r2SCAN meta-GGA gives AgMnSi (F-43m) a density of states within about 0.2 eV of the Fermi level of 0.255 states/eV per atom, a mean Fermi velocity of 9.333 10⁵ m/s, a spin polarisation near the Fermi level of 41.81 % and a largest spin moment on one atom of 4.164 μB.
GGA-PBEsol gives Pd$_2$CoNi (Fm$\bar{3}$m) (at 6 GPa) a density of states within about 0.2 eV of the Fermi level of 1.262 states/eV per atom, a mean Fermi velocity of 2.421 10⁵ m/s, a spin polarisation near the Fermi level of -71.00 % and a largest spin moment on one atom of 2.037 μB.
GGA-PBE gives PtCu$_3$ (Pm$\bar{3}$m) a density of states within about 0.2 eV of the Fermi level of 0.436 states/eV per atom, a mean Fermi velocity of 5.978 10⁵ m/s, a shear modulus (Hill average) of 55.24 GPa, a Young's modulus (Hill average) of 149.4 GPa, an elastic constant C11 of 208.9 GPa and an elastic constant C12 of 148.0 GPa.
r2SCAN meta-GGA gives hexagonal MgCuO2 (P-6m2) a density of states within about 0.2 eV of the Fermi level of 0.436 states/eV per atom and a mean Fermi velocity of 2.905 10⁵ m/s.
r2SCAN meta-GGA predicts that NbP (F$\bar{4}$3m) has a density of states within about 0.2 eV of the Fermi level of 1.085 states/eV per atom and a mean Fermi velocity of 3.102 10⁵ m/s.
RPBE predicts that CoNiGeSi (P4mm) (+3% biaxial strain in the (100) plane, other dimensions held) has a density of states within about 0.2 eV of the Fermi level of 0.532 states/eV per atom and a mean Fermi velocity of 3.231 10⁵ m/s.
GGA-PBE predicts that InGaPSb (Pm) (+1.5% biaxial strain in the (001) plane) has a density of states within about 0.2 eV of the Fermi level of 0.080 states/eV per atom, an energy relative to the unstrained cell of 3.695 meV/atom and a mean in-plane stress, positive in tension of 1.418 GPa.
In the lab, unstrained FeCO3 (calcite type, R-3c) shows an ordered moment of 5 μB (for Fe, neutron diffraction). r2SCAN meta-GGA predicts that siderite (FeCO3) (R-3c) (+2% biaxial strain in the (11-20) plane) has a density of states within about 0.2 eV of the Fermi level of 0.839 states/eV per atom, a spin polarisation near the Fermi level of -100 % and a largest spin moment on one atom of 3.675 μB.
GGA-PBE predicts that NbRh$_2$ (P6$_4$22) (at 4.5 GPa) has a density of states within about 0.2 eV of the Fermi level of 0.904 states/eV per atom.
GGA-PBE gives Pt2Si3 (P63/mmc) (+2.4% biaxial strain in the (0001) plane) a density of states within about 0.2 eV of the Fermi level of 0.323 states/eV per atom, an energy relative to the unstrained cell of 17.57 meV/atom and a mean in-plane stress, positive in tension of 6.926 GPa.
rev-vdW-DF2 gives ZrReS$_4$ (P$\bar{6}$m2) a density of states within about 0.2 eV of the Fermi level of 0.565 states/eV per atom.
GGA-PBE gives ZrTiSi2 (P21/m) (+0.5% biaxial strain in the (100) plane) a density of states within about 0.2 eV of the Fermi level of 0.307 states/eV per atom, an energy relative to the unstrained cell of 0.688 meV/atom and a mean in-plane stress, positive in tension of 1.469 GPa.